Calculated properties

r2SCAN gives trigonal dititanium carbide in R-3m a net magnetization of 0.00 μB per atom. r2SCAN+rVV10 predicts that La<sub>2</sub>Pd<sub>2</sub>S<sub>5</sub> in I4/m has a calculated density of 5.33 g/cm3, a decomposition energy ΔE<sub>d</sub> (compound minus competing phases) of 106 meV/atom and an E<sub>coh</sub> per atom of 5.16 eV per atom.